{"compound": "a free-standing (001) film of 6 cation layers cut from polar orthorhombic (Pca21) Hf0.5Zr0.5O2", "system": "polar axis c, Hf and Zr in alternate planes, 1×2 cell, with 2 × (OH⁻ added on the positive face and H⁺ added on the negative face), doped with 1 Ba for Hf and 1 O vacancy per 53 Å² cell, dopants in the outermost cation layer at the polarization's positive face", "method": "r²SCAN+rVV10", "remark": "not checked against measurements; includes a lasting rearrangement of the host; sensitive to the arrangement of H", "change on doping in the vacuum-level step (polarization's positive face minus polarization's negative face) [eV]": 0.23}
{"compound": "slab model of the monoclinic Hf₀.₅Zr₀.₅O₂ (1̄11) surface (P21/c, free-standing, 6 cation layers)", "system": "Hf and Zr in alternate planes, with 2 H2O taken up on each face, doped with 1 La for Hf and 1 interstitial H per 44 Å² cell, dopants in the second cation layer at the face with the higher vacuum level before doping", "method": "r²SCAN on r²SCAN+rVV10 geometries", "remark": "not checked against measurements; sensitive to the arrangement of H", "change on doping in the vacuum-level step (face with the higher vacuum level before doping minus face with the lower vacuum level before doping) [eV]": 0.23}
{"compound": "freestanding (101)-oriented tetragonal Hf₀.₅Zr₀.₅O₂ (P42/nmc) thin film with a thickness of 6 cation layers", "system": "indexed on a 3.6 × 3.6 × 5.2 Å cell, Hf and Zr in alternate planes, with 2 H2O taken up on each face, doped with 1 Ti for Hf per 45 Å² cell, dopants in the second cation layer at the face with the higher vacuum level before doping", "method": "r²SCAN on r²SCAN+rVV10 geometries", "remark": "not checked against measurements; sensitive to the arrangement of H", "change on doping in the vacuum-level step (face with the higher vacuum level before doping minus face with the lower vacuum level before doping) [eV]": -0.03}
{"compound": "7-cation-layer free-standing (0001) slab of hexagonal wurtzite AlN (P63mc)", "system": "2×2 cell (33 Å²), OH⁻ on the +P face and H⁺ on the −P face, 3 each, 1 Sc-for-Al substitution(s) in the outermost cation layer at the −P surface", "method": "r²SCAN+rVV10", "remark": "not checked against measurements; sensitive to the arrangement of H", "change on doping in the vacuum-level step (polarization's positive face minus polarization's negative face) [eV]": -0.11}